Ta₃W₂N₅ in Amm2, #38, neutral N vacancy defect (VN) (site 3 of 5), 50-atom supercell, referenced to the pure elements
functional: r2SCAN+SOC
remark: doubtful: it includes the strain energy of another functional's geometry
E_form: 2.73 eV

TaNiGa in F-43m, #216, neutral Ta-on-Ga antisite (TaGa), 24-atom supercell, referenced to the pure elements
functional: PET-OMat-S+D3(BJ) (machine-learned potential)
E_form: 3.71 eV